First-principles data

crystal  case  theory  remark  result
a free-standing (111) film of 6 cation layers cut from monoclinic (P21/c) HfO2  bare, doped with 2 La for Hf and 1 O vacancy per 49 Å² cell, dopants in the outermost cation layer  LDA on r2SCAN+rVV10 geometries  not checked against measurements  La doping energy ΔE with uptake of La2O3 (hexagonal) and release of HfO2 (monoclinic) -0.793 eV per La; ΔE_vac(doped) − ΔE_vac(undoped) with ΔE_vac taken as dopant-side face minus far face -0.63 eV
slab model of the antipolar orthorhombic Pbca ZrO2 (001) surface (free-standing, 6 cation layers)  indexed on a 10.1 × 5.3 × 5.1 Å cell, bare, doped with 1 La for Zr and 1 interstitial H per 53 Å² cell, dopants in the middle layers  r2SCAN on r2SCAN+rVV10 geometries  not checked against measurements; includes a rearrangement of a face  dopant solution energy (H2O and hexagonal La2O3 consumed, monoclinic ZrO2 formed) 0.358 eV per La; absolute change in vacuum-level offset upon doping 0.48 eV
isolated slab with 6 metal-atom layers built from bulk P42/nmc Hf0.5Zr0.5O2 in the (101) orientation  indexed on a 3.6 × 3.6 × 5.2 Å cell, Hf and Zr in alternate planes, with 2 H2O taken up on each face, doped with 1 La for Hf and 1 interstitial H per 45 Å² cell, dopants in the outermost cation layer at the face with the higher vacuum level before doping  LDA on r2SCAN+rVV10 geometries  not checked against measurements  dopant solution energy (H2O and hexagonal La2O3 consumed, monoclinic HfO2 formed) -1.747 eV per La